{"compound": "low-density amorphous InGaZnO4 (5.24 g/cm³)", "system": "O atom (bonded to 1 In and 2 Ga; 3.82 Å from the defect) at interstitial H (charge +1; as a hydroxyl; nearest metals Ga at 2.4 Å, In at 2.6 Å, Zn at 3.2 Å, Zn at 3.4 Å and Ga at 3.8 Å)", "method": "r2SCAN", "remark": "not checked against measurements; a learned potential made the glass; the structure isn't a minimum in HSE06; without the cell's charged background, about 0.2 eV higher per unit of positive charge; with the core hole its sign may differ", "initial-state ΔBE(O 1s) vs. the O mean in the defect-free film [eV]": 0.54, "O 1s binding energy shift in the initial-state approximation, relative to the same atom without the defect [eV]": 0.50}